{"formula": "CsSnGaF6", "sg": "P1", "xc": "PET-MAD-S 1.6+D3(BJ) (machine-learned potential)", "remark": "doubtful: this method may have relaxed the cell to another structure than the given one", "softest optical mode frequency at q = 0 (negative if unstable) [1/cm]": 35.15}
{"formula": "Pd3Zn", "sg": "I4/mmm", "xc": "r2SCAN", "softest optical mode frequency at q = 0 (negative if unstable) [1/cm]": 124.5}
{"formula": "HfZrTi2Si2", "sg": "Cm", "xc": "PET-MAD-S 1.6 (machine-learned potential)", "softest optical mode frequency at q = 0 (negative if unstable) [1/cm]": 122.5}
{"formula": "K2RbLaI6", "sg": "R3", "xc": "r2SCAN", "softest optical mode frequency at q = 0 (negative if unstable) [1/cm]": 24.57}